Simulation summary

| Crystal | Symmetry | Case | Method | Remark | Result |
|---|---|---|---|---|---|
| SiO2 on Si3N4 | - | N dangling bond (backed by two Si) with Se in place of the N (charge 0; 5.6 Å into the amorphous Si3N4 from the interface; nearest its centre are Se at 0.0 Å, Si at 2.2 Å and Si at 2.2 Å) in a stack | PBEsol on HSE06 geometries | atoms' shifts narrowly missed their lab check; one small model of the interface | defect-induced N 1s BE shift in the initial-state approximation (one atom, 3.7 Å from the defect center) 0.05 eV |
| amorphous SiO2 slab bearing 4.1 OH per square nanometer of surface | - | band of the rock of CH3 bonded to C (mixed with the rock of CH2 bonded to C and O; the 3rd highest in wavenumber of 3 such; one mode per cell) at the reacting site after the step O-H* + SiMe3(OEt) → O-SiMe2(OEt)* + CH4, slab model with a cell area of 1.5 nm² | DFT (PBEsol) | not checked against measurements; one small patch, and a learned potential made the glass; the product may have lower forms; rough, from few k-points | infrared band strength per cell, summed over the two in-plane axes 8.5 km/mol |
| Mo_4/m-WO3(001) (clean surface) | - | minimum-energy configuration found, non-reacted with the surface | DFT (PBEsol) | the same calculation in r2SCAN+rVV10 missed its lab check; an atom lies within the surface; may include a change of the surface itself; includes a change of depth between the clusters; rests on an intact structure that is metastable against reacting with the surface | binding energy of one atom to the rest of the adsorbed cluster, relative to an isolated adatom (positive if bound) -0.45 eV |
| amorphous indium gallium zinc oxide with an atomic ratio of In:Ga:Zn = 3:2:1 | - | In atom (bonded to 5 O at 2.06 to 2.22 Å), non-defective cell, melt-quench realization 8 | r2SCAN with semicore states | such values missed their lab check, which had only other elements; a learned potential made the glass | ¹¹⁵In C_Q -181 MHz |
| bare (001) surface of monoclinic HfO2 | - | surface Hf atom (bonded to 4 O, and to N of the adsorbate; 0.8 Å below the adsorbate-free surface's top heavy atom) beside intact adsorbed HfCp(NMe2)3, adsorption density 0.95 nm⁻² | r2SCAN on r2SCAN+rVV10 geometries | the surface is metastable, as it has a lower form; partly dissociated, with a bond stretched by over 18%; a bond of the surface opens; less sure, as electrons probably drifted into a level that the hole pulls down | Bader atomic charge q(Hf) in the core-hole final state, hole charge counted 2.62 e |
| Mg/Si co-doped rocksalt Al0.67Sc0.33N with 2.08% Mg and 2.08% Si on the cation sites | - | zero pressure, one Al30Sc16SiMgN48 SQS | r2SCAN+rVV10 | - | CN_eff(Si) 6.0; average first-shell bond length of Si 1.970 Å; CN_eff(N) 5.8; average first-shell bond length of N 2.093 Å |
| Si | - | (As(Si) + As(Si)) complex, net spin moment: 0 μB for charge +2, 1 μB for charge +1 | DD-r2SCAN | the pair isn't bound at some charges; such barriers missed their lab check, and real ones can be far lower | Marcus barrier for electron capture in charge state +2 0.28 eV; classical barrier for hole capture at charge state +1 (configuration-coordinate diagram) 0.06 eV; hole capture barrier from Marcus theory (initial charge state +1) 0.08 eV |
| monoclinic (P21/c) Hf0.5Zr0.5O2 with La on 9.38% of the cation sites and V on 9.38% of the cation sites | - | stress-free, one quasi-random Hf13Zr13La3V3O64 cell | HSE06 hybrid DFT | not checked against measurements | ⟨ε_∞⟩ 4.53 |
| amorphous indium zinc oxide with an atomic In:Zn ratio of 2:1 | - | O atom (bonded to 4 In at 2.08 to 2.40 Å), non-defective cell, melt-quench realization 3 | r2SCAN with semicore states | such values missed their lab check; a learned potential made the glass | ¹⁷O quadrupolar coupling constant C_Q 2.10 MHz |
| TiSi2 | Fddd | free-standing 1.24 nm thick (010) film, with a the shortest axis and c the longest, 18 atomic layers, both faces Si-terminated and cut 0.72 Å above the next Ti layer, with 4.9 N atoms/nm² adsorbed in an ordered layer on the top face | RPBE on rescaled r2SCAN geometries | partly reconstructed from the ideal cut | Fermi-level DOS normalized per conductor atom 0.387 states/(eV atom) |
| Ag impurity in the Σ7 (0001) twist GB of hcp Ru | - | solute concentration at the boundary of 1 atom/1.33 nm² | r2SCAN meta-GGA | not checked against measurements | surface segregation energy from a substitutional site in bulk Ru, solute at its most stable site on either fracture surface (negative if bound) -1.92 eV |
| CH3 adsorbed on Ru/Si-terminated CsCl-type RuSi(110) precovered with 2.1 tmm per nm² | - | 0.97 nm² cell, tmm: trimethylenemethane | r2SCAN+rVV10//rev-vdW-DF2 | the same calculation in rev-vdW-DF2 missed its lab check on clean surfaces | adsorption energy E_ads (negative = bound) -1.74 eV; shift in adsorption energy vs. the clean surface (positive if weaker) -0.06 eV |
| 4H-SiC | - | (F(i) + B(Si)) complex, 4H polytype, charge -1, spin 1/2, on the quasi-cubic site of Si, about C1 symmetry, nucleus: Si with 4 C at 1.83 to 1.91 Å, 1.83 Å from the atom with the most spin | HSE06 hybrid DFT | this charge is never the stable one | spin density integrated over the atom's Voronoi cell 0.009 electrons; integrated s spin density inside the atomic PAW sphere 0.003 electrons; l = 1 component of the spin population in the atom's PAW sphere -0.003 electrons; integrated d spin density inside the atomic PAW sphere 0.005 electrons |
| bixbyite In2O3 | - | Ni(i) center, charge state +2, 2 unpaired electrons | DFT (PBEsol) | - | Ni–O interatomic distance (3 closest O neighbours) 2.08 Å; Ni–O bond-stretching force constant (3 nearest O neighbours) 2.6 eV/Å²; distance from Ni to each of its 4th through 6th closest O neighbors 2.30 Å; Ni–O stretching force constant for the 4th to 6th nearest O atoms -0.6 eV/Å²; nearest-neighbor Ni–In distance 2.56 Å; bond-stretching force constant k between Ni and its nearest In neighbor 5.7 eV/Å² |
| amorphous indium gallium zinc oxide with an atomic ratio of In:Ga:Zn = 1:2:1 | - | Zn atom (bonded to 4 O; 2.76 Å from the defect) at an O vacancy holding one H (charge +1; as H on metal; the missing O was bonded to 1 In and 2 Ga; nearest metals Ga at 1.8 Å, In at 2.3 Å, Zn at 2.8 Å, Zn at 2.8 Å and Zn at 3.1 Å) | r2SCAN meta-GGA | not checked against measurements; a learned potential made the glass; without the cell's charged background, about 0.2 eV higher per unit of positive charge; with the core hole its sign may differ | Zn 1s binding energy shift without final-state effects, relative to the Zn average in the defect-free film 0.15 eV; initial-state chemical shift of the Zn 1s XPS binding energy from the same atom's defect-free value -0.07 eV |
| acid-assisted hydrolytic rupture of the Si–Br bond in Si(SiH3)3–Br (a cluster mimicking halogen-etched silicon) by the H3O⁺ ion in aqueous media | - | plus 2 explicit H2O, etchant conc. 1 M, proceeding associatively | ωB97M-V/C-PCM//B3LYP-D4 | this method missed its lab check; no saddle was found, so a constrained structure stands in for it; probably too high, as the hydronium must stay beside the bond | Gibbs free energy of TS2 (Si–Br bond cleavage) relative to the separated reactants at 25 °C 89.9 kJ mol⁻¹ |
| β-Ga2O3 | No. 12 | (V(O) + N(O)) complex, first O site 3-coordinate by Ga, mean 1.91 Å, second O site 4-coordinate by Ga, mean 2.01 Å, spin-only moments 0 μB (charge +1) and 1 μB (charge 0), charge +1 in a higher-lying local minimum | DD-r2SCAN | one charge is never the lowest (negative U); the host also self-traps holes; such values missed their lab check | E_em^vert (h⁺ capture, initial q = 0) 2.25 eV |
| gas-phase ligand exchange TaCp(CO)4 + AlH3 → TaH(CO)4 + AlH2Cp | - | - | transition-state theory with Eckart tunneling on PBE0-D3(BJ)//ωB97X-D3(BJ) | not checked against measurements; in ωB97M-V at 300 °C it's limited by the products' separation, so only an upper bound | decadic logarithm of the reaction rate constant in cm³ per molecule per second at 100 °C in the high-pressure limit -38.9; decadic logarithm of the reaction rate constant in cm³ per molecule per second at 200 °C in the high-pressure limit -32.1; decadic logarithm of the reaction rate constant in cm³ per molecule per second at 300 °C in the high-pressure limit -27.7; decadic logarithm of the reaction rate constant in cm³ per molecule per second at 400 °C in the high-pressure limit -24.5 |
| InP (F-43m) with Tl on 3.12% of the In sites (6.1×10²⁰ cm⁻³) | - | periodic array of neutral dopants, at the undoped r2SCAN+rVV10 lattice, no spin-orbit coupling | LAK on r2SCAN geometries | not checked against measurements | host-band free-carrier count per dopant 0.00 |
| gaseous IrOBr4 | - | name: tetrabromooxoiridium | binary-encounter-Bethe (BEB) theory on G0W0 levels//ωB97X-D3(BJ) | not checked against measurements | total electron-impact ionization cross section Q_ion(10 eV) 0.0364 Å²; total electron-impact ionization cross section Q_ion(12 eV) 1.51 Å²; total electron-impact ionization cross section Q_ion(15 eV) 5.06 Å²; total electron-impact ionization cross section Q_ion(20 eV) 10.9 Å²; total electron-impact ionization cross section Q_ion(30 eV) 18.1 Å²; total electron-impact ionization cross section Q_ion(50 eV) 23.3 Å² |
| (-111)-oriented HfF4 surface | - | reaction Hf(hfac)3* + F* + Hhfac(g) → Hf(hfac)4* + HF(g) at a top Hf atom (originally bonded to 6 F), in-plane supercell area: 1.78 nm2 | rev-vdW-DF2//r2SCAN+rVV10 | not checked against measurements; a state may be metastable | reaction energy of the ligand's uptake 1.02 eV |
| diamond (C) | - | (N(C) + Mg(C)) complex, charge 0, spin 1/2, about Cs symmetry, nucleus: Mg with 1 N at 1.80 Å and 11 C at 1.84 to 2.57 Å, part of the defect, 1.87 Å from the atom with the most spin | HSE06 hybrid DFT | - | C_Q(²⁵Mg) 23.0 MHz; asymmetry parameter of the electric-field-gradient (EFG) tensor 0.82; spin density integrated over the atom's Voronoi cell 0.063 electrons; integrated s spin density inside the atomic PAW sphere -0.004 electrons; l = 1 component of the spin population in the atom's PAW sphere 0.039 electrons; integrated d spin density inside the atomic PAW sphere 0.019 electrons |
| tetragonal SrTiO3(001) (SrO termination), clean at the outset, after O→F exchange of 5.0 O per nm² with 2 F per O removed | - | in-plane supercell area: 1.21 nm2 | rev-vdW-DF2//r2SCAN+rVV10 | a rebuilt layer, which a real surface needn't reach | vacuum level offset between the modified and unmodified surfaces (modified minus unmodified), referenced to the bulk-like region of the slab 1.93 eV |
| alpha-Al2O3 | R-3c | S on O's site, charge +1, spin 1/2, about C2 symmetry, nucleus: O with 4 Al at 1.84 to 2.06 Å, 2.74 Å from the atom with the most spin, mean of 2 alike | r2SCAN on HSE06 geometries | this charge is never the stable one | ¹⁷O quadrupolar coupling constant C_Q 2.37 MHz; spin density integrated over the atom's Voronoi cell 0.013 electrons |